DFT results

formula & space group & case & functional & remark & result \\
\hline
tetragonal MnSe & I-4m2, #119 & neutral selenium self-interstitial, selenium-rich, 32 atoms/cell & LDA & doubtful: it includes the strain energy of another functional's geometry & formation energy E$_{f}$ 0.93 eV \\
tetragonal EuAgSeF & P4/nmm, #129 & - & HISS & - & highest spin magnetic moment among all atomic sites 6.854 Bohr magnetons \\
tetragonal MoRu$_{2}$Si & P4/mmm, #123 & - & HSE06 & - & calculated E$_{gap}$ 0.00 eV \\
ordered Hf$_{0.5}$Ti$_{0.5}$S$_{0.5}$Se$_{1.5}$ & - & ultrathin sheet & HSE12 & - & electron affinity χ 5.10 eV \\